Calculated properties

When the reaction Rh(C2H4)2(acac)(g) + 3/14 CH3OH(g) → Rh(s) + 5/7 Hacac(g) + 17/7 C2H4(g) + 3/14 HCHO(g) + 4/7 CO(g) (Hacac: acetylacetone (enol), acac: acetylacetonate) is calculated with ωB97M(2) with measured sublimation enthalpies (remark: the same calculation in ωB97M-V missed its lab check), the enthalpy of reaction at 298 K is 0.85 eV.